Simulation summary

compound & symmetry & case & method & electron affinity (EA) [eV] \\
\hline
Ba₂SiO₂S₂ & P2₁/m & (010) surface, 6.1 Å film & PBEsol & 1.86 \\
Cs₂PbZn₂S₄ & C2/m & (010) surface, 4.0 Å film & r²SCAN & 2.04 \\
Ag₂AlBO₄ & I-4 & (100) surface, 4.8 Å film & r²SCAN & 3.15 \\
AuAsTe & Pca21 & sheet, 2 layers & HSE06+D3 & 4.12 \\